Within r²SCAN, hexagonal IrAl3(10-10) in P6_3/mmc (top layer a half-occupied layer of Al, then IrAl2) is found to have a surface energy γ of 1.27 J/m². monoclinic Ba3SrRu2O9(010) in C2/c (top layer 2 Ba (out of Ba2Ru2), then 2 O, 2 O, 2 Ru (out of Ba2Ru2) and 4 O) was studied in r²SCAN, where its surface energy γ equals 1.02 J/m². Within r2SCAN+rVV10, the (100) surface of C2H2F3KO4S in P21/c (ending in F over F and H) is found to have a surface energy γ of 0.08 J/m². tetragonal LaIrSiN(001) in P4/nmm (top layer N, then La) was studied in r²SCAN, where its surface energy γ equals 1.16 J/m². The (110) face of cubic trilithium niobate (Li3NbO4) in I-43m (top layer Li2O2, then Li2Nb) was studied in r²SCAN, where its surface energy γ equals 0.94 J/m². Within r²SCAN, the (001) face of monoclinic potassium indium pyrophosphate (KInP2O7) in P2_1/c (top layer a half-occupied layer of O, then O) is found to have a surface energy γ of 0.55 J/m². Within r²SCAN, orthorhombic Mg6Sn2Ge(110) in Immm (top layer 3 Mg, then Sn2Ge) is found to have a surface energy γ of 0.53 J/m². monoclinic BaBi2F8(001) in C2/m (top layer a half-occupied layer of BaF2, then F) was studied in r²SCAN, where its surface energy γ equals 0.43 J/m². The (10-11) surface of BaPdTe in P63/mmc (ending in half a plane of Ba over Pd) was studied in r2SCAN+rVV10, where its surface energy γ equals 0.80 J/m². monoclinic indium(II) selenide(001) (top layer Se, then In) was studied in r2SCAN+rVV10, where its surface energy γ equals 0.24 J/m². Within r²SCAN, trigonal SrMgAu2Ga2(10-10) in P-3m1 (top layer a half-occupied layer of SrMg, then AuGa) is found to have a surface energy γ of 1.13 J/m². The (100) surface of CsSbClF3 in I-42m (ending in 2 F over Sb2Cl, half a plane of F, half a plane of F and Cs4Cl2) was studied in r²SCAN, where its surface energy γ equals 0.23 J/m². Within r²SCAN, the (10-11) face of hexagonal rhodium monotelluride (RhTe) in P6_3/mmc (top layer a half-occupied layer of Rh, then Te) is found to have a surface energy γ of 0.42 J/m². monoclinic Ti(AsO4)F(101) in C2/c (top layer 0.5 F (out of TiAsF), then O, O, TiAsF0.5 (out of TiAsF) and O) was studied in r²SCAN, where its surface energy γ equals 0.92 J/m². alpha-PbO2-type tin(IV) oxide(010) in Pbcn (top layer 2 O, then Sn) was studied in r²SCAN, where its surface energy γ equals 1.64 J/m². Within r²SCAN, monoclinic Ca4RhAg(11-1) in C2/c (top layer Ca, then Ca) is found to have a surface energy γ of 0.68 J/m².